DFT results

Q: What does HSE06 hybrid DFT give for europium tantalum oxide (EuTaO4) (#13)?
A: The calculated band gap is 3.50 eV.

Q: What does r2SCAN meta-GGA give for KNaMnH9 (Pnma)?
A: The calculated band gap is 4.52 eV.

Task: estimate the HSE06 hybrid DFT result for lithium lanthanum neptunium sulfide (LiLa2NpS6) (#14).
Answer: calculated band gap 1.81 eV

Q: What does HSE06 hybrid DFT give for cesium thallium tantalum oxide (CsTl2TaO4) (#44)?
A: The calculated band gap is 3.98 eV.

Q: What does HSE06 hybrid DFT give for potassium scandium bismuth oxide (K2Sc2Bi2O) (#139)?
A: The calculated band gap is 0.22 eV.

Task: estimate the HSE06 hybrid DFT result for La2CoAlO6 (R-3).
Answer: calculated band gap 3.99 eV

Q: What does GW (G₀W₀@r2SCAN) give for Al8SbAs7 (#216)?
A: The calculated band gap is 2.00 eV.

Task: estimate the HSE06 hybrid DFT result for aluminum niobium oxide (AlNbO4) (#12).
Answer: calculated band gap 4.52 eV

Q: What does HSE06 hybrid DFT give for Zr3Ni4Sb2As2 (#121)?
A: The calculated band gap is 0.77 eV.

Task: estimate the HSE06 hybrid DFT result for SrCaMg2Sn2 (P-3m1).
Answer: calculated band gap 0.00 eV

Q: What does HSE06 hybrid DFT give for rubidium neptunium sulfide (Rb3NpS4) (#13)?
A: The calculated band gap is 1.15 eV.

Q: What does r2SCAN meta-GGA give for rhodium gallium arsenide (Rh4GaAs) (#26)?
A: The calculated band gap is 0.00 eV.

Task: estimate the GW (G₀W₀@r2SCAN) result for HgGa4As4Se (#160).
Answer: calculated band gap 0.99 eV

Task: estimate the HSE06 hybrid DFT result for BaScHS2 (#123).
Answer: calculated band gap 2.34 eV

Q: What does HSE06 hybrid DFT give for Li3Cr2PuS6 (C2/m)?
A: The calculated band gap is 1.60 eV.

Q: What does HSE06 hybrid DFT give for C9H11CuNO3 (#2)?
A: The calculated band gap is 4.14 eV.